Computed values

AlB2-type CaGa$_2$ (P6/mmm) by r2SCAN -> absorption of a small sphere in water (400 to 700 nm) 16 μm²/μm³, absorption of a small sphere in water (700 to 1350 nm) 9.3 μm²/μm³
cesium hexachlorobismuthate(III) (C2/c) by HSE06 -> computed band gap 4.67 eV
intermetallic Hf$_2$PdGa (Amm2) by r2SCAN -> electrons per atom (filled shells, Ga 4p) 2.5, band centre from the Fermi level (filled shells, Ga 4p) -2.78 eV
intermetallic Ba$_2$AgSn$_6$ (P$\bar{3}$m1) by r2SCAN -> mean Bader charge (Ba) 1.22 e, mean Bader charge (Ag) -0.35 e, mean Bader charge (Sn) -0.35 e
312 MAX phase Zr$_3$SnC$_2$ by r2SCAN -> permittivity at 633 nm (ε1) 1.8, permittivity at 633 nm (ε2) 18
Ge1 Te1 U1 (I4/mmm) by r2SCAN -> largest spin moment within a sphere 2.21 μB [experimental value: ordered moment = 1.5 μB (Ge1 Te1 U1 type, for U)]
intermetallic Ni$_2$RuPtAl$_4$ (R$\bar{3}$m) by r2SCAN -> mean Bader charge (Ni) -1.01 e, mean Bader charge (Ru) -3.03 e, mean Bader charge (Pt) -3.05 e, mean Bader charge (Al) 2.03 e
potassium gadolinium mercury sulfide (KGdHgS$_3$) (Cmcm) by r2SCAN+rVV10 -> sizes of spin moments (with spin-orbit coupling, Gd) 6.94 μB
Cs2Cr(SO4)2·6H2O (P21/c) by r2SCAN+U -> magnetisation 0.13 T
europium tantalum oxide (EuTa$_2$O$_6$) (Pnma) by r2SCAN -> sizes of spin moments (with spin-orbit coupling, Eu) 6.58 μB
B1 Fe1 Mn1 O4 (Pnma) by r2SCAN+U -> effective density of valence states at 300 K 4.7e+19 per cm³, distance to the next valence band of its spin 0.00 eV, distance to the valence top of the other spin 1.62 eV
manganese cobalt gallium nitride (Mn$_2$CoGaN) (C2/m) by r2SCAN -> largest spin moment within a sphere 2.93 μB